First-principles data

Task: estimate the r2SCAN meta-GGA result for an arsenic substitutional on cobalt (6-fold site) in Co7Ge6Ti4 in Im-3m (1 in 14).
Answer: density of states within about 0.4 eV of the Fermi level 0.617 states/eV per atom, spin polarisation near the Fermi level -4.61 % and largest spin moment on one atom 1.323 μB

Q: What does DFT-LDA give for an arsenic substitutional on tantalum in 2H-Se2Ta in P6_3/mmc (1 in 8)?
A: The density of states within about 0.4 eV of the Fermi level is 0.608 states/eV per atom.

Task: estimate the r2SCAN+SOC result for neutral palladium on the gold site in AuPd4 in Immm (35-atom cell).
Answer: density of states within about 0.4 eV of the Fermi level 1.514 states/eV per atom

Task: estimate the r2SCAN+SOC result for a boron substitutional on carbon (next to 3 Hf and 3 Nb) in C7Hf2Nb2Ti3 in R-3m (14.3% B).
Answer: density of states within about 0.4 eV of the Fermi level 0.216 states/eV per atom

Task: estimate the r2SCAN+SOC result for Mg2MoPd9 in P4/mmm.
Answer: density of states within about 0.4 eV of the Fermi level 0.727 states/eV per atom

Task: estimate the MS-B86bl result for alpha-Po.
Answer: density of states within about 0.4 eV of the Fermi level 0.574 states/eV per atom

Q: What does HSE06 hybrid DFT give for a neutral molybdenum vacancy in Mo2O10RuV in P4 (28-atom cell)?
A: The density of states within about 0.4 eV of the Fermi level is 0.066 states/eV per atom, the spin polarisation near the Fermi level is 30.14 %, the net spin moment of the cell is 2.004 μB and the largest spin moment on one atom is 0.456 μB.

Q: What does r2SCAN+SOC give for Co4AsSb3 in Pmm2?
A: The density of states within about 0.4 eV of the Fermi level is 0.661 states/eV per atom.

Q: What does r2SCAN+SOC give for a sodium substitutional on calcium in MgZn2-type CaCd2 (1 in 12)?
A: The density of states within about 0.4 eV of the Fermi level is 0.427 states/eV per atom.

Task: estimate the HISS result for Fe6Ge2P in P-62m.
Answer: density of states within about 0.4 eV of the Fermi level 0.293 states/eV per atom, spin polarisation near the Fermi level -10.39 % and largest spin moment on one atom 2.929 μB

Q: What does r2SCAN+rVV10 give for Co substituting for Rh in CaYRh4Ge4 in Cmmm (1 in 12)?
A: The density of states within about 0.4 eV of the Fermi level is 0.424 states/eV per atom.

Q: What does MS1 give for a manganese substitutional on cobalt (site 4 of 4) in Co2CuRu in R3m (25% Mn)?
A: The density of states within about 0.4 eV of the Fermi level is 0.985 states/eV per atom, the spin polarisation near the Fermi level is -22.01 %, the net spin moment of the cell is 8.339 μB and the largest spin moment on one atom is 3.031 μB.

Task: estimate the HSE06 hybrid DFT result for a neutral selenium vacancy (5-fold site) in Ba3La3MgSe8 in R-3m (30-atom cell).
Answer: density of states within about 0.4 eV of the Fermi level 0.348 states/eV per atom

Task: estimate the r2SCAN meta-GGA result for S2Sc6Se3Si in C2/m.
Answer: density of states within about 0.4 eV of the Fermi level 0.445 states/eV per atom

Q: What does DFT (PBEsol) give for a neutral tantalum vacancy in N6Nb4TaV in R3 (48-atom cell)?
A: The density of states within about 0.4 eV of the Fermi level is 0.301 states/eV per atom.

Q: What does DFT (PBEsol) give for a cadmium substitutional on magnesium in MgPtSc in P31m (1 in 9)?
A: The density of states within about 0.4 eV of the Fermi level is 0.749 states/eV per atom.